First-principles data

Within r2SCAN, TiFeRuGa (space group I4̄m2, No. 119) is found to have a shortest Fe–Ga bond length of 2.59 Å, a shortest Ti–Fe bond length of 2.59 Å and a shortest Ti–Ru bond length of 2.59 Å.